an N vacancy near the interface of SiO2 on Si3N4 (model 2) (2.2 Å into the amorphous Si3N4 from interface 2, at a site bonded to 3 Si) was studied in HSE (remark: one site in one model; a metastable level; this method missed its lab check), where its +1/0 trap level above the valence band edge of amorphous Si3N4 equals 3.08 eV, its CTL (+1/0) depth below the a-Si3N4 CBM equals 1.36 eV, its +1/0 trap level above the valence band edge of amorphous SiO2 equals 5.70 eV, its CTL (+1/0) depth below the a-SiO2 CBM equals 1.77 eV, its 0/-1 trap level above the valence band edge of amorphous Si3N4 equals 2.60 eV and its CTL (0/-1) depth below the a-Si3N4 CBM equals 1.85 eV.